Compound & Symmetry & System & Theory & DOS within ~0.2 eV of E$_F$ [states/eV per atom] \\
\hline
GeNi$_3$PdSi (11$\bar{2}$0) surface & #156 & slab thickness = 4.0 Å & AM05 & 1.003 \\